α-VIr (space group Cmmm) was studied in r²SCAN, where its electronic density of states near the Fermi level (within about 0.4 eV) equals 0.627 states/eV per atom.

Within r²SCAN, ordered In0.75Al0.125Ga0.125Sb (space group Amm2) is found to have a ΔH_mix relative to In3GaSb4 (I-42m) and In3AlSb4 (I-42m) of 0.040 meV per atom.

Within GGA-PBEsol, the (110) surface plane of Mn2VAs (space group Fm-3m) (t_film = 16.0 Å) (remark: doubtful) is found to have a WF of 4.5 eV.

Within HISS+SOC, the (10-10) surface plane of Ga2Co2Ge (space group P-3m1) (t_film = 3.4 Å) (remark: doubtful: the cells may be in different spin or electronic states, so their differences needn't come from the stated change) is found to have an electronic density of states near the Fermi level (within about 0.2 eV) of 0.357 states/eV per atom.

The (10-10) surface plane of TlPdGd (space group P-62m) (t_film = 6.7 Å) was studied in GGA-PBEsol, where its surface energy per unit area equals 1.3 J/m2.

Within PET-MAD-S 1.6+D3(BJ) (machine-learned potential), HgZn3S3Se (space group R3m) is found to have a formation energy from the elements of -0.8 eV per atom.

Co4YBaP4 (space group P4/mmm) was studied in HISS, where its calculated electronic band gap equals 0.0 eV.

A neutral Ag antisite on the Cu site (Ag_{Cu}) in CuAgPt2Sc4 (space group R-3m) (32-atom supercell, elemental reference states) was studied in BEEF-vdW (remark: doubtful: it includes the strain energy of another functional's geometry), where its defect formation energy equals 0.3 eV.